[DD-RSH-CAM] zeta-Nb2O5, C-for-Nb substitution (C_Nb): shortest C–O separation, defect charge +3 = 1.26 Å, carbon displacement from the lattice site in the +3 charge state = 1.64 Å, shortest C–O separation, defect charge -1 = 1.22 Å, carbon displacement from the lattice site in the -1 charge state = 1.20 Å
[DD-RSH-CAM] tetragonal BaTiO3 [P4mm], C on Ti's site (remark: the perfect host is probably unstable at 0 K; this charge state isn't settled): shortest C–O separation, defect charge +4 = 1.27 Å, carbon displacement from the lattice site in the +4 charge state = 1.03 Å, shortest C–O separation, defect charge +3 = 1.27 Å, carbon displacement from the lattice site in the +3 charge state = 0.97 Å, shortest C–O separation, defect charge 0 = 1.27 Å, carbon displacement from the lattice site in the 0 charge state = 0.93 Å